(100) NbTiO4 surface in Cmmm, #65, film thickness 13.2 Å by SevenNet-0 (machine-learned potential) → γ_surf 0.8 J m-2
antifluorite K2O in Fm-3m, (110) surface, 11.2 Å film by r2SCAN → γ_surf 0.4 J m-2
In2CS in R3m, (11-20) surface, 5.8 Å film by r2SCAN → γ_surf 1.0 J m-2
(001) B20 OsSi surface, film thickness 4.8 Å by PBEsol (remark: doubtful: it includes the strain energy of another functional's geometry) → γ_surf 2.8 J m-2
(010) RbKCs2S6 surface in Cm, #8, film thickness 11.4 Å by LDA (remark: doubtful: it includes the strain energy of another functional's geometry) → γ_surf 0.3 J m-2
(110) B2 RuSi surface, film thickness 10.4 Å by PET-OMat-S (machine-learned potential) → γ_surf 1.5 J m-2
(110) BiPb surface in P4/mmm, #123, film thickness 7.3 Å by PBE (remark: doubtful: it includes the strain energy of another functional's geometry) → γ_surf 0.3 J m-2
(010) WTaO4 surface in Cmmm, #65, film thickness 14.2 Å by PBE → γ_surf 1.2 J m-2
(110) CoRuSi2 surface in P4/mmm, #123, film thickness 8.2 Å by LDA (remark: doubtful: it includes the strain energy of another functional's geometry) → γ_surf 1.6 J m-2
(100) WHf3O8 surface in Cmmm, #65, film thickness 10.2 Å by LDA (remark: doubtful: it includes the strain energy of another functional's geometry) → γ_surf 1.5 J m-2
Ge2SiN4 in P21/m, (010) surface, 7.6 Å film by MACE-MPA-0+D3(BJ) (machine-learned potential) → γ_surf 2.3 J m-2
(110) Heusler SnCo2Ti surface in Fm-3m, #225, film thickness 6.4 Å by LDA (remark: doubtful: it includes the strain energy of another functional's geometry) → γ_surf 2.0 J m-2
(110) MgGeAs2 surface in I-42d, #122, film thickness 10.6 Å by SevenNet-0 (machine-learned potential) → γ_surf 0.5 J m-2
AlCu in P-6m2, (11-20) surface, 4.1 Å film by PET-MAD-S 1.6 (machine-learned potential) → γ_surf 1.5 J m-2
(001) Ta2C surface in Fd-3m, #227, film thickness 4.4 Å by PBE → γ_surf 2.3 J m-2
(11-20) Pb4C3Ge surface in P3m1, #156, film thickness 9.8 Å by r2SCAN → γ_surf 0.6 J m-2
TiSi in Cmmm, (010) surface, 4.2 Å film by r2SCAN → γ_surf 1.1 J m-2
LaMn2Si2 in I4/mmm, (101) surface, 11.1 Å film by PBEsol → γ_surf 1.9 J m-2
(11-20) MoTaCN surface in P3m1, #156, film thickness 7.3 Å by PBE → γ_surf 2.6 J m-2
(001) rock-salt BaO surface in Fm-3m, #225, film thickness 11.0 Å by rigid-ion Morse (force field) → γ_surf 0.6 J m-2
(100) NiTiGe2 surface in Pmn2_1, #31, film thickness 7.7 Å by PBE (remark: doubtful: it includes the strain energy of another functional's geometry) → γ_surf 1.1 J m-2
(010) Ga2InP3 surface in Imm2, #44, film thickness 5.9 Å by PBE (remark: doubtful: it includes the strain energy of another functional's geometry) → γ_surf 0.7 J m-2
brezinaite (Cr3S4) in C2/m, (001) surface, 16.2 Å film by PBE → γ_surf 1.2 J m-2
(010) Ni2GeSi surface in Pmn2_1, #31, film thickness 16.2 Å by SevenNet-0 (machine-learned potential) → γ_surf 1.3 J m-2